Crystal	Space group	Case	Method	Remark	Result
LaFe<sub>2</sub>Si	R-3m, No. 166	(11-20) surface plane, 8.1 Å thick	r2SCAN meta-GGA	-	surface energy 1.50 J/m²
LaFeAl<sub>4</sub>	Pmma, No. 51	(0 0 1) surface plane, 20.7 Å thick	GGA-PBEsol	-	work function 3.17 eV
Ge5Si3C2	Imm2	-	GGA-PBEsol	-	density of states within about 0.2 eV of the Fermi level 0.114 states/eV per atom
K<sub>2</sub>Ti<sub>2</sub>O<sub>5</sub>	C2/m, No. 12	(0 1 0) surface plane, 5.7 Å thick	r2SCAN+D3(BJ)-ATM	-	electron affinity 1.49 eV
In<sub>2</sub>Ga<sub>4</sub>AsSb<sub>5</sub>	P3m1, No. 156	Se on the Sb site (Se<sub>Sb</sub>) (site 3 of 5), substitution level 1/15	HSE06 hybrid DFT	-	calculated widest gap near the Fermi level 0.296 eV; calculated gap between filled and empty levels 0.000 eV
AuAl<sub>7</sub>	Fm-3m, No. 225	In on the Al site (In<sub>Al</sub>) (next to 12 Al), substitution level 1/56	GGA-PBEsol	-	substitution energy 0.87 eV
Ca<sub>2</sub>ZrSnN<sub>4</sub>	P2/m, No. 10	Sb on the Ca site (Sb<sub>Ca</sub>) (site 2 of 2), substitution level 1/8	HSE06 hybrid DFT	-	calculated widest gap near the Fermi level 1.221 eV; calculated gap between filled and empty levels 0.000 eV
CaIrP	P2<sub>1</sub>3, No. 198	(0 0 1) surface plane, 12.3 Å thick	r2SCAN meta-GGA	-	surface energy 1.46 J/m²
InGa<sub>2</sub>AlP<sub>4</sub>	P3m1, No. 156	(11-20) surface plane, 3.9 Å thick	HSE06 hybrid DFT	-	ionization energy 6.26 eV
TiIr<sub>2</sub>	Cmmm, No. 65	(1 0 0) surface plane, 7.7 Å thick	r2SCAN meta-GGA	-	surface energy 3.18 J/m²
zinc-blende GaSb	F-43m, No. 216	W on the Ga site (W<sub>Ga</sub>), substitution level 1/16	GGA-PBEsol	doubtful: a missing or small moment may come from starting with too little spin, or none	net spin moment of the cell 1.033 μB; largest spin moment on one atom 0.586 μB
AlCoAg2F7 weberite	-	-	PBEsol+DMFT	-	largest lasting moment of a d shell in the paramagnet 2.926 μB; largest instantaneous moment of a d shell 2.939 μB